Simulation summary

crystal  functional  remark  log10 of the forward rate constant in s⁻¹ (200 °C, per site at unit coverages)  log10 of the forward rate constant in s⁻¹ (300 °C, per site at unit coverages)  log10 of the forward rate constant in s⁻¹ (400 °C, per site at unit coverages)  log10 of the backward rate constant in s⁻¹ (300 °C, per site at unit coverages)
CH(a) + O(a) → OH(a) + C(a) step at the ruthenium (10-11) surface  harmonic transition-state theory on optB88-vdW//rev-vdW-DF2  the same calculation in rev-vdW-DF2 missed its lab check on barriers  -5.9  -2.5  -0.1  1.9